First-principles data

GeRhTe4 in P2/m by r2SCAN+rVV10 → B0 61 GPa
La3AlC3 in Pmma, (210) surface by r2SCAN+D4 → workfunction 2.4 eV
CdO3V in Pnma by r2SCAN → crystal density 5.23 g/cc, energy above the lowest-energy combination of other phases -2 meV atom⁻¹, crystal binding energy relative to isolated atoms 4.98 eV atom⁻¹
calcium metavanadate in C2/m by a search for hops corrected in HSE06 (with a learned potential, which alone relaxed some or all structures) (remark: here with no correction for the supercell's size) → copper interstitial migration energy along the most favorable pathway (HSE06) 0.337 eV
potassium aluminium tetrafluoride in P2_1/m by G0W0 from r2SCAN → calculated G₀W₀ gap 12.42 eV
Ba2Ir3O8 in C2/m by r2SCAN → volume 15 Å^3/atom
Ag2Br6Mo in R-3 by HSE06 → calculated band gap 0.0 eV
O6Sc3Ta in Ia-3 by r2SCAN → volume 12 Å^3/atom
InRuO4 in P21/c by r2SCAN → elongation of the crystal's equilibrium form 1.35, equilibrium morphology flatness 1.05, surface energy weighted by Wulff facet area fractions 1.15 J/m2, formation energy ΔEf for a 5 nm crystallite -1.253 eV atom⁻¹
BaCu2GeS4 (001) in I-42m by r2SCAN → specific surface energy 0.3 J/m2
Rb3BP2 in C2/c, (22-1) surface by r2SCAN+rVV10 → specific surface energy 0.3 J/m2
Ru6Al5Ge in Cmmm by r2SCAN+rVV10 → net magnetic moment μ 0.0 μB per atom
Co2CuGe2 in Pmma by r2SCAN → B0 175 GPa
GeTa in P2_13 by r2SCAN → shear modulus μ 99 GPa, elastic modulus (E) 252 GPa
In2MgZr (001) in I4/mmm by r2SCAN → r²SCAN adsorption energy E_ads of molecularly adsorbed H2 -0.37 eV
Sr2B2O5 in P21/c by G0W0 from r2SCAN (with r2SCAN's spin-orbit coupling added) → calculated direct bandgap Eg,dir (G0W0 with SOC) 7.35 eV, calculated energy difference between the lowest direct and fundamental quasiparticle gaps (G₀W₀ including spin–orbit coupling) 0.00 eV
Au5BiPd6 (100) in Immm by RPBE → workfunction 4.8 eV
CuNaTe2 in P2_1/c, neutral V_Cu defect, Cu-rich by r2SCAN+rVV10 → E_f 0.5 eV
Y2Zn3 in Immm by r2SCAN+rVV10 → shear modulus μ 34 GPa, elastic modulus (E) 88 GPa
GeO40Sr24Ti7 in I-4m2 by r2SCANh → net magnetic moment μ 0.0 μB per atom
monoclinic digallium trisulfide by r2SCAN, without spin-orbit coupling, over all directions → electron effective mass 0.30 mₑ
AgCs2S4Ta in Fddd by r2SCAN+rVV10 → elongation of the crystal's equilibrium form 2.27, equilibrium morphology flatness 1.05, area fraction of the dominant facet family in the Wulff shape 35 %, surface energy weighted by Wulff facet area fractions 0.25 J/m2, formation energy ΔEf for a 5 nm crystallite -1.183 eV atom⁻¹, sphericity (Wulff construction) 0.83
NdPd6Th in P4/mmm by r2SCAN → crystal density 11.57 g/cc, energy above the lowest-energy combination of other phases -9 meV atom⁻¹, N(EF) 0.14 per eV per atom
TlGaTe2 in I4/mcm by r2SCAN+rVV10 → crystal density 7.18 g/cc, energy above the lowest-energy combination of other phases -75 meV atom⁻¹, crystal binding energy relative to isolated atoms 3.04 eV atom⁻¹
As2NiO6 in P-31m by r2SCAN → crystal density 5.79 g/cc, energy above the lowest-energy combination of other phases -47 meV atom⁻¹, crystal binding energy relative to isolated atoms 4.36 eV atom⁻¹
Ba2O5Se in P2_1/c by r2SCAN+rVV10 → volume 18 Å^3/atom
GaO2Sn (0001) in R-3m by r2SCAN → specific surface energy 0.3 J/m2
Al3O6Y in C2/c by r2SCAN → shear modulus μ 90 GPa, elastic modulus (E) 230 GPa
Zr3SnO8 in P1 by r2SCAN → enthalpy of formation -3.2 eV atom⁻¹
weberite-type La3O7Ta in Cmcm by the study of doping limits (r2SCAN, against HSE06's band edges) → Fermi-level limit for hole doping, measured upward from the top of the valence band 1.37 eV
zinc blende cadmium(II) sulfide by an optimally tuned hybrid (PBE-based) → optimally tuned αSR 29.7 %, spread of the Wannier function used for tuning 2.89 Å²
CdIn2GeAs4 in I-4 by r2SCAN → crystal density 5.51 g/cc, energy above the lowest-energy combination of other phases 20 meV atom⁻¹, crystal binding energy relative to isolated atoms 2.90 eV atom⁻¹, N(EF) 0.00 per eV per atom